First-principles data

formula & symmetry & method & result \\
\hline
TaNb$_2$O$_6$ & P2$_1$/c & DFT (r2SCAN) & computed band gap 0.11 eV \\
SrRu$_2$As$_2$ & I4/mmm & DFT (r2SCAN) & bulk modulus 84 GPa \\
Ca$_3$Mg$_5$F$_{16}$(411) surface & P2/c & r²SCAN+rVV10 & ionization potential 8.35 eV \\
La$_2$Au$_3$Al & Pmm2 & DFT (r2SCAN) & volume 24.2 Å³ per atom \\
CaAl$_3$(30$\bar{3}$1) surface & P6$_3$/mmc & DFT (r2SCAN) & surface energy 0.93 J/m² \\
CaUSb$_2$(10$\bar{1}$7) surface & R$\bar{3}$m & DFT (r2SCAN) & work function 3.70 eV \\
AlNbN$_2$ & P6$_3$/mmc & DFT (r2SCAN) & volume 9.4 Å³ per atom \\
MgIn$_2$SnSb$_4$ & P$\bar{4}$2m & r²SCAN+rVV10 & energy of formation -0.19 eV per atom \\